Calculated properties

Q: What does DFT-LDA give for the (001) surface of ZnSe (space group Pmmn) (8.0 Å film)?
A: The work function is 5.18 eV.
In experiments on ZnSe (F-43m), the work function is 4.84 eV.

Q: What does BLYP give for a neutral Zn-on-Ru antisite in Zr3RuZn2 (space group P-3m1) (36-atom cell, from the pure elements) (remark: doubtful: it includes the strain energy of another functional's geometry)?
A: The formation energy is 0.54 eV.

Q: What does EAM (force field) give for Ti7Fe5Co (space group Cm)?
A: The volume is 14.4 Å³ per atom.

Task: estimate the rVV10 result for a sheet of At2Br (space group No. 5) (2-layer slab).
Answer: cleavage energy 0.32 J/m²